First-principles data

When BiGaB₂O₆ [R3̄] is calculated with HSE06 hybrid DFT, the ΔH_f is -2.04 eV per atom. We ran HSE06 hybrid DFT on Bi2GeS4 [R-3m] and found that its calculated smallest valence-to-conduction band separation at the same k-point is 1.22 eV. When ScCsTe₂(101) [I4/mcm] is calculated with r2SCAN meta-GGA, the γ_surf is 0.25 J/m². When Ti2WMoC4 [P63mc] is calculated with r2SCAN meta-GGA, the net spin moment is 0.00 μB per atom. We ran r2SCAN meta-GGA on FeSiP₆(100) [C2/m] (no spin) and found that its γ_surf is 1.01 J/m². We ran HSE06 hybrid DFT on Sn₁₅Ti₈TeO₄₈ [Cmm2] and found that its calculated band gap is 2.39 eV. When Al₂RhLi [Fm3̄m] is calculated with r2SCAN+rVV10, the net spin moment is 0.00 μB per atom. We ran r2SCAN meta-GGA on V₂O₅(102) [P4mm] and found that its γ_surf is 0.24 J/m². We ran r2SCAN meta-GGA on InTi₂N(101̄0) [P6₃/mmc] (remark: on (10−10), with the saddle 0.34 eV below the gas) and found that its DFT-r2SCAN reaction barrier for H₂O dissociation starting from the free molecule and clean surface is 0.00 eV. When SnBeLiPN₄ [Pc] is calculated with r2SCAN meta-GGA, the modulus of elasticity in shear is 102 GPa and the E is 253 GPa. We ran r2SCAN+rVV10 on GdBi16ScAs6Te18 [P1] and found that its ΔH_f is -0.27 eV per atom. We ran HSE06 hybrid DFT on TlSO₄F [C2/c] and found that its calculated smallest valence-to-conduction band separation at the same k-point is 3.61 eV.